Calculated properties

r2SCAN+SOC run on trigonal SnGe14C (P3m1, no. 156), neutral Ge monovacancy (V_Ge) (site 13 of 14), 48-atom cell, chemical potentials of the pure elements (remark: doubtful: it includes the strain energy of another functional's geometry) finished: ΔE_f = 1.3 eV
HSE06 run on monoclinic Co3Ag2Cu3 (Cm, no. 8), neutral Co monovacancy (V_Co) (next to 2 Ag, 4 Co and 6 Cu), 24-atom cell, chemical potentials of the pure elements (remark: doubtful: it includes the strain energy of another functional's geometry) finished: ΔE_f = 0.1 eV
r2SCAN+rVV10 run on trigonal ZrTi5C6 (P-3m1, no. 164), neutral Ti monovacancy (V_Ti) (site 3 of 3), 48-atom cell, chemical potentials of the pure elements (remark: doubtful: the cell's symmetry or starting geometry may have kept it from a lower structure) finished: ΔE_f = 9.8 eV
SCAN+rVV10 run on Pt5S5Se3Te2 (P3m1), neutral Pt-on-Se antisite (site 2 of 3), 45-atom cell, from the pure elements (remark: doubtful: it includes the strain energy of another functional's geometry) finished: ΔE_f = 1.1 eV
HSE06 run on cubic NbCo4Ag (F-43m, no. 216), neutral Nb-on-Co antisite (Nb_Co), 24-atom cell, chemical potentials of the pure elements (remark: doubtful: it includes the strain energy of another functional's geometry) finished: ΔE_f = 0.8 eV
HSE06+D3(BJ) run on hexagonal ordered NbS0.5Se1.5 (P-6m2, no. 187), neutral S monovacancy (V_S), 36-atom cell, chemical potentials of the pure elements (remark: doubtful: it includes the strain energy of another functional's geometry) finished: ΔE_f = 2.5 eV
LDA run on triclinic Sn2Si5CGe6 (P1, no. 1), neutral Si-on-Sn antisite (Si_Sn) (site 2 of 2), 28-atom cell, chemical potentials of the pure elements (remark: doubtful: it includes the strain energy of another functional's geometry) finished: ΔE_f = -0.2 eV
OFR2 run on trigonal Sr2Au6Ge3 (P31m, no. 157), neutral Au monovacancy (V_Au) (3-fold site), 33-atom cell, chemical potentials of the pure elements (remark: doubtful: it includes the strain energy of another functional's geometry) finished: ΔE_f = 1.3 eV
MACE-MPA-0 (machine-learned potential) run on tetragonal LaPt2Zn2 (P4/mmm, no. 123), neutral La monovacancy (V_La), 30-atom cell, chemical potentials of the pure elements finished: ΔE_f = 3.9 eV
r2SCAN+SOC run on orthorhombic Mo2Ir3B5 (Imm2, no. 44), neutral B monovacancy (V_B) (site 3 of 3), 50-atom cell, chemical potentials of the pure elements (remark: doubtful: it includes the strain energy of another functional's geometry) finished: ΔE_f = 2.5 eV
PBEsol run on trigonal CaAuAs (P31m, no. 157), neutral Au monovacancy (V_Au), 27-atom cell, chemical potentials of the pure elements finished: ΔE_f = 0.5 eV
PBEsol run on AgSbO3 (C2/m), neutral H interstitial, 30-atom cell, from the pure elements finished: ΔE_f = -0.2 eV
r²SCAN run on orthorhombic NaLaHf2O6 (Imm2, no. 44), neutral F interstitial (F_i), 30-atom cell, chemical potentials of the pure elements finished: ΔE_f = -0.8 eV
r2SCAN+SOC run on Zr2Ti2NbN5 (R3m), neutral Nb-on-Zr antisite (site 1 of 2), 40-atom cell, from the pure elements finished: ΔE_f = 1.3 eV
PET-OMAD-S (machine-learned potential) run on orthorhombic TiNbW2N4 (Pmm2, no. 25), neutral W monovacancy (V_W) (site 1 of 2), 32-atom cell, chemical potentials of the pure elements finished: ΔE_f = -0.5 eV
PET-OMAD-S (machine-learned potential) run on tetragonal Sr2Pd4CuGe3 (P-4m2, no. 115), neutral Pd monovacancy (V_Pd) (site 2 of 3), 30-atom cell, chemical potentials of the pure elements finished: ΔE_f = 1.6 eV